DFT results

Formula  Symmetry  Method  Result  measured
K<sub>2</sub>TiO<sub>3</sub>  Cmc2<sub>1</sub>, #36  r2SCAN  ρ 2.53 g/cm^3; atomisation energy per atom 5.11 eV per atom  K2TiO3 (orthorhombic, Cmcm): density 3.1 g/cm³ (298 K)
CaGeS<sub>2</sub>  P2<sub>1</sub>/m, #11  r2SCAN  effective mass of electrons 0.29 m₀  -